Simulation summary

HSEsol gives Tm2Au2In (P4/mbm, tetragonal) a net magnetic moment of 0.83 μB per atom.
HSE06 gives the (0001) facet of Mg4NiCu2 (R-3m, rhombohedral) (14.0 Å film) (remark: doubtful: it includes the strain energy of another functional's geometry) a surface energy of 0.83 J/m².
r²SCAN gives γ-TiAl (P4/mmm, tetragonal) a density of states within about 0.4 eV of the Fermi level of 0.808 states/eV per atom.
HSE12s gives the (101) facet of Ti4VGe3 (I4/mcm, tetragonal) (4.4 Å film) a calculated band gap of 0.00 eV.